{"formula": "Ga3Fe5", "sg": "Cmmm", "xc": "r²SCAN", "atomic volume [Å³/atom]": 12.7}
{"formula": "HfTe", "sg": "P4/nmm", "xc": "the Boltzmann equation for a metal (on r2SCAN's electron-phonon coupling, with PBEsol's spin-orbit correction)", "r2SCAN electron mean free path at room temperature, including any spin-orbit correction [nm]": 4.4, "phonon contribution to the electrical resistivity at room temperature at the r2SCAN level, with any spin-orbit coupling (SOC) correction included [μΩ·cm]": 117.06, "r2SCAN square-wire resistivity ρ (w = 8 nm, T = 300 K, any SOC correction included) [μΩ·cm]": 132.8, "r2SCAN Drude scattering time τ of electrons at room temperature, including any SOC correction [fs]": 10.4, "resistivity anisotropy ρ_max/ρ_min": 1.55, "smallest principal value of the phonon-limited resistivity tensor at room temperature [μΩ·cm]": 103.23}
{"formula": "Sc5Si2Sb2", "sg": "Cmce", "xc": "r²SCAN", "atomic volume [Å³/atom]": 21.5}
{"formula": "V6O13", "sg": "C2/m", "xc": "r2SCAN+DMFT at 600 K with no U on the anions, paramagnetic, from the conductivity under 0.5 eV", "effective plasma frequency ω_p from the DMFT optical spectral weight below 0.5 eV [eV]": 1.66}
{"formula": "In2Zn5Te8", "sg": "I-4m2", "xc": "HSE06 with spin-orbit coupling where it matters, over all directions", "effective mass of electrons [m_e]": 0.17}
{"formula": "CuNH3Cl", "sg": "I2_13", "xc": "r2SCAN+rVV10", "theoretical density [g/cm3]": 2.74, "decomposition energy (negative if stable) [meV per atom]": 49, "cohesion energy [eV atom⁻¹]": 3.40}
{"formula": "NaNbO3", "sg": "Pnma", "xc": "Meep, on r2SCAN with the gap of HSE06", "flat-lens zone efficiency at λ = 532 nm [%]": 48.9}
{"formula": "In3GaP4", "sg": "I-42m", "xc": "r2SCAN+rVV10", "theoretical density [g/cm3]": 4.65, "decomposition energy (negative if stable) [meV per atom]": 11, "cohesion energy [eV atom⁻¹]": 3.53}
{"formula": "SnLiP", "sg": "R-3m", "xc": "vdW-DF-cx", "theoretical density [g/cm3]": 4.23, "decomposition energy (negative if stable) [meV per atom]": -1, "DOS at E_F [per eV per atom]": 0.07}
{"formula": "InAgBa2O4", "sg": "P4/mbm", "case": "temperature: 600, bands: hse06, carriers: holes, doping: 19", "xc": "perturbation theory (r2SCAN)", "clamped-ion permittivity ε_∞ used for AMSET transport calculations": 4.5}
{"formula": "orthorhombic CaTiO3", "sg": "Pnma", "observed": "electronic permittivity = 6.3 (perovskite)", "xc": "HSE06", "ion-clamped dielectric constant": 5.03, "minimum optical phonon frequency at q = 0 [1/cm]": -61, "highest Γ-point phonon frequency including LO–TO splitting [1/cm]": 834}
{"formula": "pseudobrookite-type TiGa2O5", "xc": "HSE06", "calculated E_g^dir [eV]": 4.78, "calculated electronic band gap E_g with SOC included [eV]": 4.68, "theoretical density [g/cm3]": 5.02, "decomposition energy (negative if stable) [meV per atom]": 40}
{"formula": "RaCaF4", "sg": "Cmc21", "xc": "r2SCAN+rVV10", "theoretical density [g/cm3]": 5.26, "decomposition energy (negative if stable) [meV per atom]": 58, "cohesion energy [eV atom⁻¹]": 5.36}
{"formula": "CoThEr", "sg": "P2_1/m", "xc": "r²SCAN", "atomic volume [Å³/atom]": 24.9}
{"formula": "Mn2Li3Cl8", "sg": "P2/c", "case": "temperature: 300", "xc": "Boltzmann equation in r2SCAN+U+rVV10", "remark": "without scattering by spins", "r2SCAN+U+rVV10 mean lattice thermal conductivity κ_l at room temperature [W m-1 K-1]": 1.24, "lattice thermal conductivity along the least conductive direction at room temperature (BTE, r2SCAN+U) [W m-1 K-1]": 0.72, "ratio of κ_ph along the most conductive direction to that along the least conductive (300 K, Boltzmann equation, r²SCAN+U)": 2.36}
{"formula": "wurtzite CdSe(10-10) surface", "sg": "P6_3mc", "observed": "CdSe (wurtzite, P63mc): ionisation energy = 6.5 eV", "xc": "r2SCAN+rVV10", "VBM depth below vacuum [eV]": 5.97}
{"formula": "YbZn2P2", "sg": "P-3m1", "xc": "r²SCAN", "theoretical density [g/cm3]": 6.62, "decomposition energy (negative if stable) [meV per atom]": -77, "cohesion energy [eV atom⁻¹]": 3.22, "DOS at E_F [per eV per atom]": 0.17}
{"formula": "MgNaSb", "sg": "P4/nmm", "xc": "HSE06", "calculated energy band gap [eV]": 1.60}
{"formula": "RhAs2", "sg": "P2_1/c", "observed": "optical gap = 1.15 eV (powder, 298 K, diffuse reflectance), density = 8.09 g/cm³ (CoSb2 type, pycnometry)", "xc": "HSE06", "calculated E_g^dir [eV]": 0.76, "theoretical density [g/cm3]": 8.17, "decomposition energy (negative if stable) [meV per atom]": -61}
{"formula": "In4SbS8(210) surface", "sg": "F-43m", "xc": "r2SCAN+rVV10", "surface energy per unit area [J/m²]": 0.35}
{"formula": "BeZn3Te4(110) surface", "sg": "I-42m", "xc": "r2SCAN+rVV10", "surface energy per unit area [J/m²]": 0.47}
{"formula": "Th6N5", "sg": "C2/m", "xc": "r²SCAN", "atomic volume [Å³/atom]": 18.9}
{"formula": "BeGeSbP(010) surface", "sg": "Cc", "xc": "r²SCAN", "VBM depth below vacuum [eV]": 4.99}
{"formula": "Ho2Pt", "sg": "Pnma", "xc": "linear response in r2SCAN", "electron-phonon coupling strength": 0.49}